Formula & Space group & Method & Result & experimental value \\
\hline
Pd$_6$SnSb & #225 & r2SCAN & mass per unit volume 11.31 g/cc; ΔE vs. competing phases 35 meV per atom; cohesive energy per atom 4.23 eV/atom; total DOS at the Fermi energy 0.41 per eV per atom & - \\
PdBi & R3 & r2SCAN & mass per unit volume 11.94 g/cc; ΔE vs. competing phases 101 meV per atom; cohesive energy per atom 3.39 eV/atom; total DOS at the Fermi energy 0.42 per eV per atom & PdBi (sobolevskite, P63/mmc): density 11.88 g/cm³ (X-ray density) \\
BaCu$_2$Te$_2$ & #62 & r2SCAN+rVV10 & mass per unit volume 6.81 g/cc; ΔE vs. competing phases 16 meV per atom; cohesive energy per atom 3.97 eV/atom & - \\
BaI2 & P42/mnm & PBE & mass per unit volume 3.76 g/cc; cohesive energy per atom 3.30 eV/atom & BaI2 (C23, Pnma): density 5.15 g/cm³; BaI2 (Pnma): cohesive energy 3.55 eV per atom (heats of formation) \\
NbVS$_4$ & #6 & r2SCAN+rVV10 & mass per unit volume 4.01 g/cc; ΔE vs. competing phases 39 meV per atom; cohesive energy per atom 5.13 eV/atom & - \\
SrRh$_3$Zn$_2$ & #191 & r2SCAN & mass per unit volume 8.39 g/cc; cohesive energy per atom 3.90 eV/atom; total DOS at the Fermi energy 0.81 per eV per atom & - \\
PbBiO$_2$F & #2 & r2SCAN & mass per unit volume 8.73 g/cc & - \\
Cs$_7$Ni$_2$F$_{11}$ & #139 & r2SCAN+U & mass per unit volume 4.99 g/cc; ΔE vs. competing phases 22 meV per atom & - \\